Simulation summary

We ran r2SCAN+rVV10 on an individual Se atom on a suspended single-layer h-BN membrane with an isolated boron monovacancy (remark: only between two bound sites, not for getting free; leaving the opening costs more) and found that its zero-point correction to the barrier to pass through the sheet from where it lands is -0.01 eV.
When the system of one N atom and a single unsupported 1H-WS$_{2}$ sheet without defects is calculated with r2SCAN+rVV10 (remark: bonds of the sheet break open; a trap on the path costs more to leave; the atom probably desorbs more easily than it passes), the zero-point correction to the barrier to pass through the sheet from where it lands is 0.02 eV.
When one Si atom on free-standing graphene with a divacancy is calculated with r2SCAN+rVV10 (remark: a trap on the path costs more to leave; only between two bound sites, not for getting free), the zero-point correction to the barrier to pass through the sheet from where it lands is -0.01 eV.
When one H atom on free-standing pristine graphene is calculated with r2SCAN+rVV10 (remark: the atom probably desorbs more easily than it passes), the zero-point correction to the barrier to pass through the sheet from where it lands is -0.12 eV.
When a single H atom on a pristine freestanding hexagonal SiO$_{2}$ bilayer is calculated with r2SCAN+rVV10, the zero-point correction to the barrier to pass through the sheet from where it lands is 0.02 eV.
We ran r2SCAN+rVV10 on a single N atom on a pristine freestanding hexagonal SiO$_{2}$ bilayer (remark: the atom probably desorbs more easily than it passes) and found that its zero-point correction to the barrier to pass through the sheet from where it lands is 0.02 eV.
When a single Cl atom on free-standing nanoporous graphene (one hexagon of six C atoms removed, 6 pore-edge atoms substituted by N) is calculated with r2SCAN+rVV10, the zero-point correction to the barrier to pass through the sheet from where it lands is 0.00 eV.
When a single O atom on pristine freestanding graphene is calculated with r2SCAN+rVV10 (remark: bonds of the sheet break open; the atom probably desorbs more easily than it passes), the zero-point correction to the barrier to pass through the sheet from where it lands is 0.02 eV.
We ran r2SCAN+rVV10 on a pristine free-standing h-BN monolayer with one N atom on its surface (remark: bonds of the sheet break open; the atom probably desorbs more easily than it passes; changing places with one of the sheet's atoms may be far easier; changing places with one of the sheet's atoms is probably far easier) and found that its zero-point correction to the barrier to pass through the sheet from where it lands is 0.01 eV.
When one Br atom on free-standing monolayer h-BN with a single B vacancy is calculated with r2SCAN+rVV10 (remark: the atom probably desorbs more easily than it passes), the zero-point correction to the barrier to pass through the sheet from where it lands is 0.01 eV.